r²SCAN run on Mg3MnTe4 in I-42m, No. 121, (103)-oriented surface finished: surface formation energy = 0.49 J m⁻²
r²SCAN run on CaAg2Te2 in P-3m1, No. 164, (0001)-oriented surface finished: surface formation energy = 0.34 J m⁻²
r²SCAN run on BaCdS2 in Pnma, No. 62, (102)-oriented surface finished: surface formation energy = 0.55 J m⁻²
r2SCAN+rVV10 run on Tl2S3 (dithallium trisulfide) in Cc, No. 9, (131)-oriented surface finished: surface formation energy = 0.35 J m⁻²
r²SCAN run on MgZn2Te3 in Cc, No. 9, (010)-oriented surface finished: surface formation energy = 0.33 J m⁻²
r²SCAN run on Nd2Mn3Cu9As7 in P-6, No. 174, (10-11)-oriented surface finished: surface formation energy = 0.99 J m⁻²
r²SCAN run on GeSi7 in P1, No. 1, (012)-oriented surface (remark: may be polar) finished: surface formation energy = 1.54 J m⁻²
r2SCAN+rVV10 run on In2BiSe in P-3m1, No. 164, (11-23)-oriented surface finished: surface formation energy = 0.47 J m⁻²